formula, space group, system, method, remark, defect formation energy [eV]
Al3InP2Sb2, P1, "neutral P-on-Sb antisite (next to 4 Al), 32-atom cell, from the pure elements", r2SCAN+D3(BJ), doubtful: it includes the strain energy of another functional's geometry, -0.37
Ru3PbO8, Cmmm, "neutral O interstitial, vs. pure elements, 24 atoms/cell", MACE-MPA-0 (machine-learned potential), -, 0.98
Ga3In4As4Sb3, P1, "neutral Sb vacancy (next to 4 In), vs. pure elements, 28 atoms/cell", SCAN, doubtful: it includes the strain energy of another functional's geometry, 2.05
gallium monosulfide, -, "neutral Ga antisite on the S site in a sheet, supercell of 36 atoms, under gallium-rich conditions", PBE, -, 2.18
InAl3O6, R3, "neutral Al vacancy (site 2 of 3), 40-atom cell, from the pure elements", PBEsol, -, 11.97
Ta2ScYO8, P2, "neutral O vacancy (next to 2 Ta and 1 Y), vs. pure elements, 24 atoms/cell", PBEsol, -, 5.98
YBe2N2Br, P-6m2, "neutral N vacancy, vs. pure elements, 24 atoms/cell", PBE, -, 2.67
Cd5Zn2SSe6, R3m, "neutral Cd-on-Zn antisite (site 2 of 2), 42-atom cell, from the pure elements", r2SCAN, -, 0.00
WNbS2Te2, P-6m2, "neutral Nb vacancy, vs. pure elements, 24 atoms/cell", rev-vdW-DF2, -, 1.70
GaAlAg2Te4, I-4, "neutral Al interstitial, vs. pure elements, 32 atoms/cell", r2SCAN+D3(BJ), doubtful: it includes the strain energy of another functional's geometry, 1.23
Tl3Br2I, P-6m2, "neutral Tl vacancy (next to 3 Br and 3 I), vs. pure elements, 24 atoms/cell", RPBE, -, 2.17
Bi7AsSe4, P3m1, "neutral Se vacancy (site 1 of 4), vs. pure elements, 36 atoms/cell", PET-OMAD-S (machine-learned potential), -, 0.99
PbHCl, P6_3/mmc, "neutral H vacancy, vs. pure elements, 24 atoms/cell", SevenNet-0 (machine-learned potential), -, -0.53
Al3Tl3P3SbAs2, P31m, "neutral As vacancy, vs. pure elements, 36 atoms/cell", PBEsol, -, 2.85
Ga3PO7, R3m, "neutral O vacancy (3-fold site), vs. pure elements, 33 atoms/cell", r2SCAN, -, 5.04
ordered Al0.8Ga0.2N, R3m, "neutral Al vacancy (site 2 of 4), vs. pure elements, 40 atoms/cell", MACE-MPA-0 (machine-learned potential), -, 8.77